α-quartz silicon dioxide, Cu_i–Zr_Si center, charge 0, spin 1/2, about C1 symmetry, nucleus: O with 1 Si at 1.59 Å and 1 Zr at 2.00 Å, 2.44 Å from the atom with the most spin; HSE06 (remark: this charge is never the stable one); net p spin on the atom (in its PAW sphere) 0.069 electrons
amorphous In-Zn-O with In:Zn = 5:1, Zn atom (bonded to 4 O; 3.67 Å from the defect) at an O vacancy holding one H (charge -1; as H on metal; the missing O was bonded to 4 In; nearest metals In at 1.7 Å, In at 2.4 Å, In at 2.4 Å, In at 2.8 Å and Zn at 3.4 Å); r2SCAN (remark: such values missed their lab check; a learned potential made the glass; metals trap two of the electrons, and in HSE06 such forms are almost never as stable as charge +1); quadrupole coupling C_Q of ⁶⁷Zn -24.2 MHz; field-gradient asymmetry η 0.84
zinc(II) oxide (ZnO), Mo_Zn, charge +3, spin 1/2, about Cs symmetry, nucleus: Zn with 4 O at 1.90 to 2.20 Å, 3.12 Å from the atom with the most spin, mean of 2 alike; DD-PBE0 on HSE06 geometries (remark: the isotropic part lacks core polarization); isotropic ⁶⁷Zn hyperfine coupling a 14.7 MHz; axial ⁶⁷Zn hyperfine coupling b (A∥ = a + 2b) 0.41 MHz
elementary step SiH2Cl2* → SiH2Cl* + Cl* on the Co/Si-terminated CoSi(100) surface precovered by 2.6 acac nm⁻², 1.56 nm² cell, acac: acetylacetonate; optB88-vdW//rev-vdW-DF2 (remark: the same calculation in rev-vdW-DF2 missed its lab check on clean surfaces' barriers; the barrier may be too low, as DFT didn't follow the whole path); reverse activation barrier from the separately adsorbed products 1.49 eV; energy of the transition state relative to the gas-phase reactant 0.45 eV
threefold-coordinated Ge atom with one dangling bond and three Ge neighbours, near the interface between GeO2 and Ge(111), 0.9 Å into the Ge from interface 2, total charge 0, reaction: Ge• + H2 → Ge-H + H; RPBE (remark: one path at one site in one model; the released atom ends up bonded, not free; not checked against measurements); forward barrier 1.59 eV; reverse barrier 0.86 eV; reaction energy (final less initial state) 0.73 eV
amorphous Ga-Zn-O with Ga:Zn = 2:1, O atom (bonded to 3 Ga; 3.23 Å from the defect) at an O vacancy (charge 0; the missing O was bonded to 2 Ga and 1 Zn; nearest metals Ga at 1.5 Å, Ga at 1.6 Å, Zn at 3.3 Å, Ga at 3.3 Å and Ga at 3.5 Å); r2SCAN (remark: not checked against measurements; a learned potential made the glass; with the core hole its sign may differ); initial-state O 1s binding-energy shift (relative to its element's mean in the defect-free film) -0.24 eV; initial-state O 1s binding-energy shift (relative to the same atom without the defect) -0.22 eV
amorphous InGaZnO4 with 6.9 × 10¹⁴ OH groups/cm², reaction O-ZnCl* + H2O → O-Zn(OH)* + HCl (co-reactant's ligand exchange; following O-H* + ZnCl2 → O-ZnCl* + HCl; the grafted Zn is bonded to one O and one OH of the surface), A_cell = 1.16 nm²; rev-vdW-DF2//r2SCAN+rVV10 (remark: not checked against measurements; one patch of a glass that a learned potential made); adsorption energy before reaction (negative if bound) -0.97 eV; reaction energy (from the separated reactants to the separated products) 1.39 eV; reaction energy (from the separated reactants to the separated products, at the best site found) 0.74 eV
CH3CH2OH on Ir(111) with 7.8 preadsorbed CO per nm², slab cell with a surface area of 1.03 nm²; RPBE//rev-vdW-DF2 (remark: the same calculation in rev-vdW-DF2 missed its lab check on clean surfaces; the layer rearranges into a higher form than its reference, and a lower one may exist); adsorption energy (negative if bound) 0.66 eV; change in adsorption energy from the clean surface (positive if weaker) 0.62 eV
bixbyite indium(III) oxide (Ia-3), Os_In, charge +2, spin 3/2, on the In site with 6 O at a mean 2.18 Å, about S6 symmetry, nucleus: In with 6 O at 2.10 to 2.33 Å, 3.37 Å from the atom with the most spin, mean of 6 alike; PBEsol on HSE06 geometries (remark: the isotropic part lacks core polarization); isotropic ¹¹⁵In hyperfine coupling a 97.5 MHz; axial ¹¹⁵In hyperfine coupling b (A∥ = a + 2b) 3.29 MHz
silicon carbide (SiC) (P6_3mc), Ge_Si at the Si core of the basal-plane 30° Shockley partial dislocation, 4H polytype, Burgers vector 1/3⟨1-100⟩, line along ⟨11-20⟩, glide plane (0001), core structure: glide set, with its core atoms paired along the line, one defect per 12.3 Å of line; HSE06 on r2SCAN geometries (remark: not checked against measurements); most stable charge state (at the core, Fermi level at mid-gap) 0.00 e; most stable charge state (in the bulk, Fermi level at mid-gap) 0.00 e
O-site C with added H close to the a-Al2O3/a-InGaZnO4 interface, depth in a-InGaZnO4 = 6.3 Å, relative to interface 2; HSE06 (remark: one site in one model; the passivant doesn't stay bonded at the defect); net spin moment (charge state +4) 1 μB; largest Hirshfeld spin of one atom, on C (charge state +4) 0.37 μB
wurtzite Al0.67Sc0.33N(0001) capacitor with short-circuited Pt(111) electrodes, 8 cation planes thick, ordered alloy with zigzag chains of the rarer cation, fcc Pt strained to fit the film, abrupt single-domain model, with Ru in place of the metal of the electrode's first plane at its top interface, polarized away from the top interface, at the interface that the polarization points away from; r2SCAN+rVV10 (remark: not checked against measurements; an electrode reconstructed); areal density of contacts from the film's N to the electrode's Ru 14.5 per nm²; shortest length of contacts from the film's N to the electrode's Ru 2.03 Å; mean length of contacts from the film's N to the electrode's Ru 2.14 Å; areal density of contacts from the film's Sc to the electrode's Ru 14.5 per nm²; shortest length of contacts from the film's Sc to the electrode's Ru 2.68 Å; mean length of contacts from the film's Sc to the electrode's Ru 3.11 Å
Zr in place of one Mo atom 0.7 Å below the stepped Mo(321) surface; BEEF-vdW on rescaled rev-vdW-DF2 geometries (remark: the same calculation in rev-vdW-DF2 missed its lab check on pure metals); substitution energy (Zr taken from solid Zr, Mo returned to solid Mo) -0.98 eV; segregation energy (from the like site 4.0 Å deep, negative if this site is favored) -0.79 eV
zinc-blende GaP (F-43m), As on Ga's site, net spin 0 μB at charge 0 and 1 μB at charge -1; DD-r2SCAN; transition level above valence band (0/-1) 2.12 eV; transition level below conduction band (0/-1) 0.23 eV
β-silicon nitride, Tc_Si, total spin moment of 1 μB in the 0 charge state and 0 μB in the -1 charge state; r2SCAN (remark: such energies were too low in their lab check); vertical emission energy if radiative (electron capture at charge 0) 1.73 eV; vertical photoionization energy (electron release from charge -1) 3.00 eV; vertical emission energy if radiative (hole capture at charge -1) 1.99 eV; vertical photoionization energy (hole release from charge 0) 3.26 eV
amorphous In-Ga-Zn oxide (In:Ga:Zn = 1:3:6), O atom (bonded to 4 Zn; 2.61 Å from the defect) at interstitial H (charge -1; as a hydroxyl; nearest metals Zn at 2.2 Å, Zn at 2.4 Å, Ga at 2.4 Å, Zn at 2.7 Å and Zn at 2.8 Å); r2SCAN (remark: not checked against measurements; a learned potential made the glass; metals trap two of the electrons, and in HSE06 such forms are almost never as stable as charge +1; includes a lasting rearrangement of the glass; without the cell's charged background, about 0.2 eV higher per unit of positive charge; with the core hole its sign may differ); initial-state O 1s binding-energy shift (relative to its element's mean in the defect-free film) 0.03 eV; initial-state O 1s binding-energy shift (relative to the same atom without the defect) 0.03 eV
the reaction SiCl4* → SiCl3* + Cl* on Si-terminated Mo3Si(110) precovered with 11.8 N per nm², 1.35 nm² cell; r2SCAN+rVV10//rev-vdW-DF2 (remark: the same calculation in rev-vdW-DF2 missed its lab check on clean surfaces' barriers; the layer has a lower arrangement that the search missed; the surface itself rearranges; counts from the reactant's rearranged layer; may include a further rebuilding of the surface; the clean surface's value is doubtful); energy of the transition state less that on the clean surface, both relative to the gas -0.05 eV
solid MgNb2(C2H6O)2(OEt)12 (C2H6O has SMILES CCO), molecular crystal, P-1 symmetry, 1 formula unit per primitive cell, ordered stand-in for a disordered structure; rev-vdW-DF2 (remark: this method missed its lab check on differences between like compounds); change in zero-point energy on sublimation -4.0 kJ/mol
Rh(111) + 12.1 Cl/nm² (adsorbed on the bare surface), 0.75 nm² slab cell; r2SCAN+rVV10 (remark: a rebuilt layer, which a real surface needn't reach; r2SCAN+rVV10's magnetism here may be an artefact); number of broken back bonds in the cell 9
bilayer of GaSe-type Ga2SeTe (Te-Ga-Ga-Se from the bottom) on SnSe2 in AbC CaaC stacking, site order bottom to top, uppercase = anion, coherently strained layers; r2SCAN+rVV10 (remark: not checked against measurements; rough, as the gap is nearly or fully closed); energy relative to AbC AbbA stacking 82.01 meV per unit cell; interlayer spacing between the facing atomic planes 4.078 Å; electrostatic potential step (vacuum above minus below) -130.0 mV
ordered Mg0.125Zn0.875Se (F-43m), B_Se, ordered alloy, 16e site, CN = 4 (Zn), mean bond 2.47 Å; HSE06 (remark: a charge may not be stable; the host's gap may be too narrow); transition level above valence band (+1/0) 1.03 eV; transition level below conduction band (+1/0) 1.47 eV; transition level above valence band (0/-1) 1.19 eV; transition level below conduction band (0/-1) 1.31 eV
pristine Si(100) in the p(2×2) asymmetric-dimer structure, band of the antisymmetric Si-C stretch of CH3 bonded to Si (mixed with the rock of CH3 bonded to Si; 2 modes per cell) at the reacting site after the step SiMe3(NMe2) → SiMe3* + NMe2*, 1.2 nm² per periodic cell; rev-vdW-DF2 (remark: the product may have lower forms); mean length of the stretching bonds 1.886 Å
the aqueous cleavage of the Si-O bond of Si(NH2)3-OSiH3 (a cluster model of silicon oxynitride) by F⁻ with NH4⁺, 3 further explicit waters, etchant at 1 mol/L, its parts already together, associative path; LC-ωPBE-D3(BJ)/SMD//B3LYP-D4 (remark: this method missed its lab check; probably overstates the barrier, as another protonated group would leave first); Gibbs energy barrier at 25 °C (largest rise from the reactants or any minimum reached first, even off the path) 66.7 kJ/mol; log10 of the Eyring rate per bond in s⁻¹ (25 °C, 1 mol/L of preassociated etchant) 1.1
Ge_W substitutional defect in amorphous W4N, average over sites; PBEsol on r2SCAN geometries (remark: not checked against measurements; a learned potential made the glass); substitution energy (against bulk Ge and bulk W) -0.02 eV